First-principles data

ωB97M-V with measured sublimation enthalpies and rev-vdW-DF2's formation energy of the solid run on reaction 2 Ni(acac)2(g) + 8 Al(CH3)2Cl(g) → Ni2Al3(s) + 4 Al(acac)Cl2(g) + Al(CH3)3(g) + 13 CH3(g), acac: acetylacetonate (remark: this method missed its lab check) finished: reaction enthalpy at 298 K = 10.46 eV
HISS run on monoclinic ZrO2 (P21/c), vacancy of Zr, net spin 1 μB at charge -3 and 0 μB at charge -4 (remark: one charge is never the lowest (negative U); the host also self-traps holes; such values missed their lab check) finished: emission width at 0 K (hole capture at charge -4) = 0.58 eV
LAK + Boltzmann transport with a constant mean free path run on IrCuB (Fdd2, orthorhombic), r2SCAN structure, axes c < a < b (remark: the same calculation in r2SCAN missed its lab check) finished: ordinary weak-field Hall coefficient at 295 K (negative if electron-like) (field along a) = 1.53 ×10⁻¹⁰ m³/C, ordinary weak-field Hall coefficient at 295 K (negative if electron-like) (field along b) = -3.33 ×10⁻¹⁰ m³/C, ordinary weak-field Hall coefficient at 295 K (negative if electron-like) (field along c) = 2.74 ×10⁻¹⁰ m³/C, ordinary weak-field Hall coefficient at 295 K (negative if electron-like) (averaged over directions) = 0.315 ×10⁻¹⁰ m³/C
r2SCAN+rVV10 run on wurtzite AlN with In on 8.33% of the cation sites, (0001) film at +1% biaxial strain, one quasi-random Al44In4N48 cell, single domain (remark: not checked against measurements) finished: piezoelectric constant e33 = 1.63 C/m², piezoelectric constant e31 = -0.54 C/m², piezoelectric constant e15 = -0.27 C/m², piezoelectric constant e31,f of a clamped film = -1.04 C/m²
a collision-limit estimate on PBE0-D3(BJ) run on the gas-phase reaction Sn(OH)2 → Sn(OH) + OH (remark: not checked against measurements) finished: log10 of an upper bound on the high-pressure rate constant in s⁻¹ (200 °C) = -25.4, log10 of an upper bound on the high-pressure rate constant in s⁻¹ (300 °C) = -17.9, log10 of an upper bound on the high-pressure rate constant in s⁻¹ (400 °C) = -12.7
HSE06-D3(BJ)//r2SCAN+rVV10 run on silicon (100) surface in the 2×1 reconstruction with one fluorine atom at each end of every dimer, etch step F2(g) → F (on a further Si and a further Si) + F (on the site's own Si), with the surface's Si-Si parted (the first reaction of F2 near the Si-Si dimer bond of (*Si)2(*SiF)SiF; biaxially strained by +2%), 1.23 nm² cell (remark: not checked against measurements) finished: adsorption energy before reaction (negative if bound) = -0.05 eV, reaction energy (from the separated reactants to the product) = -6.44 eV
r2SCAN on HSE06 geometries run on monoclinic HfO2 (P21/c), S on O's site, charge -1, spin 1/2, on the O site with 3 Hf at a mean 2.08 Å, about C1 symmetry, nucleus: O with 4 Hf at 2.13 to 2.27 Å, 2.14 Å from the atom with the most spin finished: quadrupole coupling eQVzz/h of ¹⁷O = -0.28 MHz, net spin on the atom (in its Voronoi cell) = 0.071 electrons
rev-vdW-DF2 run on BHF* dissociation to BH* + F* at the (110) surface of molybdenum finished: B-F distance in the transition state (breaking bond) = 1.89 Å, magnitude of the transition state's imaginary frequency (rigid slab) = 292 cm-1, net Bader charge on the adsorbate in the transition state = -0.93 e, zero-point correction to the forward barrier = -0.04 eV
DD-PBE0 run on interstitial H in amorphous In-Ga-Zn oxide (In:Ga:Zn = 4:2:3), 168-atom sample no. 6, Fermi level at the conduction band minimum, against ½H2 (remark: a learned potential made the glass; the activation energy is too high, to judge by measurements) finished: lowest formation energy plus long-range migration barrier (charge +1) = 0.42 eV
transition-state theory on optB88-vdW//r2SCAN+rVV10 run on disordered RuO2 on Ru(0001) with an OH density of 3.8 nm⁻² (ruthenium native-oxide model), reaction OH* + AcOH → OAc* + H2O (AcOH = acetic acid), 1.57 nm² cell, gas at 10 Pa (remark: r2SCAN+rVV10 missed its lab check on sticking probabilities; an upper limit; its electronic state is in doubt; no saddle was found; one patch of a glass that a learned potential made; the path is probably at a poor site) finished: log10 of the net rate per site in s⁻¹, ignoring competing reactions (150 °C) = 4.3, log10 of the net rate per site in s⁻¹, ignoring competing reactions (250 °C) = 4.5, log10 of the net rate per site in s⁻¹, ignoring competing reactions (350 °C) = 4.4, log10 of the net rate per site in s⁻¹, ignoring competing reactions (450 °C) = 4.3
r2SCAN-D4/SMD//B3LYP-D4 run on aqueous cleavage of the Si-O bond of SiF2-O in the ring SiF2O(SiH2O)4 (a cluster model of SiO2) by OH⁻, 3 further explicit waters, etchant at 1 mol/L, associative path (remark: this method missed its lab check) finished: Gibbs energy of the reactant complex relative to the separated reactants (25 °C) = 31.5 kJ/mol, Gibbs energy of the intermediate relative to the separated reactants (adduct, 25 °C) = -60.8 kJ/mol, Gibbs energy of the second transition state relative to the separated reactants (Si-O breaks, 25 °C) = -5.7 kJ/mol, Gibbs energy of the product complex relative to the separated reactants (25 °C) = -49.5 kJ/mol
RPBE run on S in place of Si at the WSi2(110) (tetragonal) / TiN(111) (Ti-terminated) coincidence interface, one solute atom per 0.71 nm², matched at 4:9 surface cells, rotated by 0.2°, TiN strained by 1.2% and 0.4% (remark: the same calculation in r2SCAN missed its lab check; an idealized interface, with no sites tried inside the TiN; the conductor would break within itself first) finished: Rice-Wang change in the work of separation per solute atom (negative if embrittling) (solute on the WSi2 fracture surface) = -1.48 eV
scalar-relativistic r2SCAN run on isolated system of one neutral iron atom and one neutral bromine atom, lowest electronic state found, spin-unrestricted finished: expectation value of S² (0.25 Å apart) = 0.75, expectation value of S² (0.3 Å apart) = 0.75, expectation value of S² (0.35 Å apart) = 3.75, expectation value of S² (0.4 Å apart) = 3.75, expectation value of S² (0.45 Å apart) = 3.76, expectation value of S² (0.5 Å apart) = 3.76
HSE06 on r2SCAN geometries run on amorphous In-Ga-Zn oxide (In:Ga:Zn = 5:1:6), Zn atom (bonded to 5 O; 3.42 Å from the defect) at an O vacancy (charge 0; the missing O was bonded to 2 In and 2 Zn; nearest metals Zn at 2.1 Å, In at 2.3 Å, Zn at 2.3 Å, In at 2.5 Å and Zn at 2.9 Å) (remark: such values missed their lab check; a learned potential made the glass; it may ionize in a larger cell) finished: quadrupole coupling C_Q of ⁶⁷Zn = -18.5 MHz
RPBE//rev-vdW-DF2 run on C2H4 adsorbed on Al/Ni-terminated NiAl(110) (remark: the same calculation in rev-vdW-DF2 missed its lab check) finished: adsorption energy (negative if bound) = 0.11 eV, formation energy (against CH4(g) and H2(g)) = 2.53 eV
RPBE + transition-state theory with r2SCAN vibrations run on Ti adatom on Al-terminated L10 TiAl(001), ideal cut, lowest-energy termination (remark: the same calculation in r2SCAN missed its lab check on pure metals' adatoms; its lowest form is Ti on Al's site plus Al adatom; uses lower magnetic states in which it wasn't relaxed) finished: log10 of the defect's own diffusion coefficient in cm²/s at 300 °C = -16.2, log10 of the surface mass-transport diffusivity δD in cm³/s at 100 °C (stoichiometric crystal) = -37.0, log10 of the surface mass-transport diffusivity δD in cm³/s at 300 °C (stoichiometric crystal) = -27.4, log10 of the surface mass-transport diffusivity δD in cm³/s at 400 °C (stoichiometric crystal) = -24.8
HISS run on a Si dangling bond (backed by one Ge, one O and one Si) near the interface of HfO2/SiO2 on Si0.75Ge0.25(001) strained to Si, 0.6 Å into the Si0.75Ge0.25 from interface 1, the upper (001) face of Si0.75Ge0.25 against SiO2, total charge 0, reaction: Si-F + H2O → Si-OH + HF (remark: one path at one site in one model; the molecule starts bonded to another atom; not checked against measurements) finished: reaction energy (final less initial state) = 1.96 eV
PBEsol on HSE06 geometries run on Si3N4/GaN system (polar GaN orientations), N vacancy (charge -1; 5.1 Å into the amorphous Si3N4 from the interface at the Ga face (0001) of GaN; nearest its centre are Si at 1.4 Å, Si at 1.9 Å and N at 2.6 Å) in a stack (remark: atoms' shifts narrowly missed their lab check; one small model of the interface; includes a wider rearrangement of the stack) finished: initial-state N 1s binding-energy shift caused by the defect (one atom 3.1 Å from the defect's centre, the 3rd highest in value of 3 sorts there) = -0.68 eV, initial-state N 1s binding-energy shift caused by the defect (one atom 3.1 Å from the defect's centre, the 2nd highest in value of 3 sorts there) = -0.34 eV, initial-state N 1s binding-energy shift caused by the defect (one atom 3.1 Å from the defect's centre, the highest in value of 3 sorts there) = -0.12 eV, initial-state Si 2p binding-energy shift caused by the defect (one atom 3.1 Å from the defect's centre, the lower in value of 2 sorts there) = -1.30 eV, initial-state Si 2p binding-energy shift caused by the defect (one atom 3.1 Å from the defect's centre, the higher in value of 2 sorts there) = -0.61 eV, initial-state N 1s binding-energy shift caused by the defect (mean over 2 atoms 3.2 Å from the defect's centre) = -0.84 eV
r2SCAN+rVV10 run on antipolar Pbca-ZrO2 with 6.25% of the host cations replaced by yttrium and 6.25% by tantalum, clamped to the polar phase's (001) plane at +2% biaxial strain, in its own lowest orientation, one quasi-random Zr28Y2Ta2O64 cell finished: effective coordination number of Y = 6.8, mean bond length of Y = 2.284 Å, effective coordination number of Zr = 6.7, mean bond length of Zr = 2.163 Å, effective coordination number of Ta = 6.7, mean bond length of Ta = 2.063 Å
ωB97M-V/C-PCM//B3LYP-D4 run on hydrolytic cleavage of Si(CH3)3-OSiH3 (model cluster for low-k SiOCH) at its Si–O bond with the aid of H3PO4 in aqueous medium, 3 further explicit waters, etchant at 1 mol/L, direct path with no adduct (remark: this method missed its lab check) finished: Gibbs energy barrier at 25 °C (largest rise from the reactants or any minimum reached first) = 110.5 kJ/mol, log10 of the Eyring rate per bond in s⁻¹ (25 °C, 1 mol/L of etchant) = -6.6
CCSD(T)//PBE0-D3(BJ) run on gas-phase reaction SiH2(NEt2)2 → SiH2(NEt2) + NEt2 (remark: not checked against measurements) finished: bond dissociation enthalpy at 298 K = 388.7 kJ/mol
RPBE//rev-vdW-DF2 run on the reaction MoNF3* → MoF3* + N* on Mo/N-terminated β-Mo2N(001) finished: activation barrier from the adsorbed reactant = 2.06 eV
TASK on r2SCAN geometries run on SnO2 (P42/mnm) doped on the Sn site at an atomic ratio Nb/(Nb + Sn) = 3.12% (8.6×10²⁰ cm⁻³), periodic array of neutral dopants, at the undoped r2SCAN lattice, no spin-orbit coupling (remark: not checked against measurements; dopant states pin the Fermi level, so the carrier count is an estimate) finished: mean energy of the minority-spin Nb d level in the conduction band (above the valence band edge) = 5.32 eV, bottom of the minority-spin Nb d level in the conduction band (above the valence band edge) = 4.96 eV, top of the minority-spin Nb d level in the conduction band (above the valence band edge) = 5.66 eV, filling of the minority-spin Nb d level in the conduction band = 0.0 %, share on Nb of the minority-spin Nb d level in the conduction band = 62 %
HSE06 run on self-trapped holes (a peroxide at charge +2) in amorphous InGaZnO4 of low density (5.24 g/cm³), on atoms within a few Å of an O site at the top of the valence band, originally bonded to Ga at 1.81 Å, Zn at 1.93 Å, Zn at 1.95 Å (remark: a learned potential made the glass; not checked against measurements, and a related check on crystals missed; one site in one model) finished: transition level below conduction band (+2/0) = 2.01 eV, transition level above valence band (+2/0) = 0.48 eV
transition-state theory on ωB97M(2)//PBE0-D3(BJ) run on the gas-phase reaction MoCp(allyl)(CO)2 + NH3 → Mo(allyl)(NH2)(CO)2 + CpH (remark: not checked against measurements; the barrier from the reactants' complex may be much higher) finished: log10 of the rate per molecule in s⁻¹ under 100 Pa of the co-reactant (200 °C) = -23.6, log10 of the rate per molecule in s⁻¹ under 100 Pa of the co-reactant (300 °C) = -19.0, log10 of the rate per molecule in s⁻¹ under 100 Pa of the co-reactant (400 °C) = -15.8
PBE0-D3(BJ)//ωB97X-D3(BJ) run on gaseous IrO2Br2, name: dibromodioxoiridium (remark: not checked against measurements; the double hybrid and the other functionals disagree) finished: vertical ionization energy = 9.66 eV
r2SCAN+rVV10 run on one Ti atom on free-standing graphene with a 21.8° tilt boundary of pentagons and heptagons (remark: this method missed its lab check) finished: binding energy (at its deepest site, against the free atom, positive if bound) = 2.50 eV, energy relative to the free atom (at the transition state for passing through) = 2.11 eV, energy relative to bulk Ti (at its deepest site) = 2.38 eV, energy relative to bulk Ti (at the transition state for passing through) = 6.99 eV, energy relative to an adatom on the pristine sheet (at its deepest site) = -1.00 eV, energy relative to an adatom on the pristine sheet (at the transition state for passing through) = 3.61 eV
B2GP-PLYP-D3(BJ)//ωB97X-D3(BJ) run on gas-phase ion-pair formation e⁻ + Ta(NtBu)F3 → TaF3⁻ + NtBu⁺ (rearranged) + e⁻ (remark: not checked against measurements) finished: thermochemical threshold energy at 0 K = 11.43 eV
rev-vdW-DF2 with HSE06 band edges run on zircon-type ZrSiO4, zinc incorporated on the zirconium sublattice (ZnZr), with the pure elements as reservoirs (remark: not checked against measurements) finished: formation energy with Fermi level in mid gap = 7.77 eV, most stable charge with Fermi level in mid gap = -2 e
RPBE on rescaled PBEsol geometries run on Ir (Fm-3m, cubic), open [11-2] step on the (111) surface, unreconstructed, one layer high (remark: the same calculation in r2SCAN+rVV10 missed its lab check) finished: ratio of step energies (this one's per length to that of the B step (close-packed, with a triangular microfacet)) = 1.30, step formation energy per length (extrapolated to an isolated step from terraces 5.4 to 13.6 Å wide) = 237.9 meV/Å
HSE06 (partly with r2SCAN force constants) + T-matrix and Boltzmann transport run on alpha-Ge, bromine at a substitutional site (BrGe), charge +1, no free-carrier scattering, 1e20 defects/cm³ (remark: the same calculation in r2SCAN missed its lab check on dopants that give free carriers; rough, as its electronic state depends on the k-points; rough, as an atom is too loosely held to be harmonic) finished: mean phonon-defect scattering rate from the mass change alone (0.5 THz) = 0.00011 ns⁻¹, mean phonon-defect scattering rate from the mass change alone (1 THz) = 0.0019 ns⁻¹, mean phonon-defect scattering rate from the mass change alone (1.5 THz) = 0.014 ns⁻¹, mean phonon-defect scattering rate from the mass change alone (2 THz) = 0.12 ns⁻¹, mean phonon-defect scattering rate from the mass change alone (3 THz) = 0.33 ns⁻¹, mean phonon-defect scattering rate from the mass change alone (4 THz) = 0.17 ns⁻¹
r2SCAN+rVV10//rev-vdW-DF2 run on formation of SiBr3* and an adsorbed chlorine atom from SiBr3Cl* on silicon-terminated C49-type TiSi2(021) (Miller indices for a < c < b) (remark: not checked against measurements) finished: reaction energy (each species adsorbed separately) = -1.36 eV